HSE06 predicts that CsMg2Cd2As3 (P4mm) has a theoretical minimum direct energy gap of 1.663 eV. r2SCAN gives Ba1 Cl6 In2 Pb1 (R3) (cell parameters taken from SrIn2PbCl6) a theoretical minimum direct energy gap of 3.385 eV. HSE06 gives In1 N3 Sc1 Y1 (P3m1) (ε_biax = -0.75% in the (10-10) plane) a theoretical minimum direct energy gap of 3.118 eV. LC-ωPBE predicts that As3 Cd3 Ga1 In2 S3 (Cm) has a theoretical minimum direct energy gap of 5.386 eV. HSE06 gives Al1 As5 B1 Ga3 (Imm2) a theoretical minimum direct energy gap of 1.301 eV. r2SCAN gives strontium thioaluminate (I422) (ε_biax = -1.6% in the (110) plane) a theoretical minimum direct energy gap of 4.351 eV. SCAN predicts that Bi2 Ca1 Hf1 O6 (R3) (ε_biax = -2.4% in the (0001) plane) has a theoretical minimum direct energy gap of 3.581 eV. HSE06+D3(BJ) predicts that 2H-tungsten diselenide (P63/mmc) has a theoretical minimum direct energy gap of 1.944 eV. Experimentally, it has a smallest direct gap of 1.78 eV (2H, single crystal, 117 K, A exciton series limit, n = 2 to 5, thickness above 200 nm, exciton absorption series).